PBE+D3(BJ) predicts that VSnS4 [C2/m, No. 12] ([001] axis strained uniaxially by +0.8%) has an a-axis lattice constant of 12.45 Å, a unit-cell parameter b of 3.443 Å, a length of lattice vector c of 6.314 Å, a crystallographic density D_x of 4.219 g/cm^3, an average nearest-neighbor distance of 2.409 Å and a shortest bond length from V to its first coordination sphere of 2.366 Å.

GGA-PBE predicts that TiSiC2 [P63mc, No. 186] has an a-axis lattice constant of 3.197 Å, a length of lattice vector c of 10.73 Å, a crystallographic density D_x of 3.495 g/cm^3 and an average nearest-neighbor distance of 1.943 Å.